Si₃N₄ (P6₃/m, No. 176) (β-Si₃N₄ prototype, stretched along [10-11] with all other strains free to relax) was studied in r2SCAN, where its tensile stress (true) at 26.2% extension equals 62.6 GPa and its tensile stress (true) at 27.5% extension equals 57.9 GPa.
Bis(acetylacetonato)dicarbonylruthenium adsorbed on methylated a-SiO₂ slab modeling SiOCH, bearing 2.8 Si-CH₃ groups and 1.4 OH groups per nm² (cell footprint 1.45 nm²) was studied in transition-state theory on r2SCAN+rVV10 (remark: not checked against measurements; one patch of a glass that a learned potential made; the slab may have a lower form), where its Arrhenius activation energy of molecular desorption at 250 °C equals 0.97 eV, its log10(A_des / s⁻¹) for molecular desorption at 250 °C equals 19.8, its log10 of the molecular desorption rate constant in s⁻¹ at 150 °C equals 8.1, its log10 of the molecular desorption rate constant in s⁻¹ at 250 °C equals 10.4, its log10 of the molecular desorption rate constant in s⁻¹ at 350 °C equals 11.9 and its log10 of the molecular desorption rate constant in s⁻¹ at 450 °C equals 12.9.
An O atom (bonded to 1 In and 2 Ga; 3.49 Å from the defect) at an O vacancy holding one H (charge -1; as H on metal; the missing O was bonded to 1 In and 2 Ga; nearest metals Ga at 1.7 Å, Ga at 1.8 Å, In at 2.5 Å, Ga at 3.4 Å and Zn at 3.4 Å) in amorphous InGaZnO₄ cooled from the melt at 270 K/ps was studied in r2SCAN (remark: such values missed their lab check; a learned potential made the glass; metals trap two of the electrons, and in HSE06 such forms are almost never as stable as charge +1; includes a lasting rearrangement of the glass), where its ¹⁷O QCC (C_Q) equals 6.24 MHz and its asymmetry parameter η of the electric field gradient tensor equals 0.15.
the reaction Ru(cymene)(chd)* + O* → Ru(cyclo[C(CH(CH2)(CH3))CHCHC(CH3)CHCH])(chd)* + OH* on Ru(10-15) (chd: 1,3-cyclohexadiene, cymene: p-cymene) was studied in rev-vdW-DF2 (remark: this method puts whole depositions too far uphill), where its reaction energy with each species adsorbed separately equals 0.47 eV.
an anatase cell of 8 TiO₂ units with 1 Ga and 1 V occupying Ti positions (lowest in energy of the arrangements tried, relaxed to σij = 0, P-42m space group, ideal anatase frame with a ≤ b, one domain, fixed-strain response at 0 K) was studied in PBEsol (remark: the same calculation in r2SCAN+rVV10 missed its lab check), where its effective k value along b over ±1 MV/cm equals 61.6, its P_ind along b at 1 MV/cm equals 5.37 μC/cm² and its energy storage density at 1 MV/cm along b equals 2.66 J/cm³.
Within r2SCAN+rVV10, EtCOOH adsorbed on fluorinated monoclinic HfO2(-111), with 18.3 F per nm² (non-dissociative adsorption, θ = 0.76 nm⁻²) (remark: the surface is metastable, as it has a lower form; a bond of the surface opens) is found to have a Bader net charge on the adsorbed molecule or its fragments of 0.10 e and an adsorption-induced vacuum level shift of -0.76 eV.
Within harmonic transition-state theory on rev-vdW-DF2, (CH₃)₃CNH(a) → (CH₃)₃CN(a) + H(a) on the Mo(321) facet (remark: this method missed its lab check on barriers) is found to have a log10 of the forward rate coefficient in s⁻¹ at 200 °C of 5.6, a log10 of the forward rate coefficient in s⁻¹ at 300 °C of 6.9, a log10 of the forward rate coefficient in s⁻¹ at 400 °C of 7.9 and a log10 of the site-normalized backward rate constant in s⁻¹ at unit coverages, 300 °C of 0.7.
The reaction SiHCl3(g) → SiCl3* + H* (dissociative adsorption) at neighbouring atoms of two dimers in one row (bare Si and bare Si) on otherwise H-saturated Si(001)(2×1) (cell cross-section 2.36 nm² parallel to the surface) was studied in RPBE//r2SCAN+rVV10 (remark: not checked against measurements), where its E_ads of the unreacted molecule (negative = bound) equals 0.19 eV and its reaction energy with the separated reactants as the zero of energy, to the product equals -1.86 eV.
Within PBE0-D3(BJ), the gas-phase reaction RhCp(CO)(PH3) → RhCp(PH3) + CO (remark: not checked against measurements; a species has a lower, rearranged form) is found to have a bond dissociation enthalpy, ΔH_298 of 245.2 kJ/mol and a ΔS_rxn at 298 K and 1 bar of 168 J/(mol K).
the gas-phase reaction HfCpCl3 + SiF(OSiH3)3 → HfCl3F + Si(OSiH3)3(cyclo[CHCHCHCHCH]) (second reactant: a molecular model of a fluoride; surface modeled: silica) was studied in r2SCAN-D4//ωB97X-D3(BJ) (remark: not checked against measurements), where its Δ‡H at 298 K (singlet PES, referenced to separated reactants) equals 154.4 kJ/mol.
Within r2SCAN+rVV10 on rescaled r2SCAN geometries, Ar bound to the Ti vacancy in TiN (Fm-3m, No. 225) (Ar neighbors: 6 N + 12 Ti, incl. vacancy formation energy, μ(Ar) from Ar(g), μ(Ti) from elemental Ti) (remark: not checked against measurements) is found to have an energy of solution ΔE_sol (ZPE not included) of 11.22 eV and a ZPE-corrected solution energy (ZPE from r2SCAN) of 11.28 eV.
Within r2SCAN, an O atom (bonded to 4 In; 3.28 Å from the defect) at an O vacancy holding one H (charge +1; as H on metal; the missing O was bonded to 4 In; nearest metals In at 2.1 Å, In at 2.2 Å, In at 2.6 Å, In at 3.0 Å and In at 3.5 Å) in amorphous In-Zn oxide (In:Zn = 2:1) (remark: not checked against measurements; a learned potential made the glass; without the cell's charged background, about 0.2 eV higher per unit of positive charge; with the core hole its sign may differ) is found to have an initial-state ΔBE(O 1s) vs. the O mean in the defect-free film of 0.58 eV and an initial-state chemical shift of the O 1s XPS binding energy from the same atom's defect-free value of -0.08 eV.
a free-standing (101) film of 8 cation layers cut from polar orthorhombic (Pca21) ZrO2 (polar axis c, with 3 × (O added as a peroxide) on each face per 37 Å² cell) was studied in one-shot HSE06 on r2SCAN+rVV10 orbitals and geometries (remark: not checked against measurements; includes the effect of the field from its faces' net charge), where its surface excess energy per unit area relative to the parent crystal and gaseous O₂ at 0 K, averaged over both sides equals 2.290 J m-2, its formation energy relative to monoclinic P21/c bulk and gas-phase O₂ at 0 K equals 724.9 meV per cation and its reaction energy per O added to the bare film as a peroxide from O₂ (negative if favourable) equals 0.394 eV.
A free-standing 1.04 nm thick (100) film of RuAl (Pm-3m) (7 atomic layers, both faces Al-terminated, with 5.6 H atoms/nm² adsorbed in an ordered layer on the top face) was studied in RPBE on rescaled r2SCAN geometries (remark: this method missed its lab check on elements' work functions), where its mean work function φ (upper and lower surfaces) equals 4.16 eV.
Within ωB97M-V/SMD//B3LYP-D4, Si nitride Si-N bond cleavage by F⁻ (Si(NH₂)₂F-NHSiH₃ cluster, water as solvent) (1 further explicit water, etchant at 1 mol/L, associative path) (remark: this method missed its lab check; with so few waters the separated reactants lie too high, so the etchant seems too reactive; ωB97M-V's Si-N barriers are far below those from measured etch rates) is found to have a contribution of the gas-phase electronic energy to Δ‡G at T = 25 °C of 146.0 kJ/mol, a continuum solvation correction ΔΔG_solv to the free-energy barrier at 25 °C of -46.3 kJ/mol, a ΔZPE‡ at 25 °C of -9.8 kJ/mol, a thermal enthalpy contribution to ΔG‡ at 25 °C of 1.9 kJ/mol and an entropic contribution (−TΔS‡) to the Gibbs free energy of activation at 25 °C of -5.7 kJ/mol.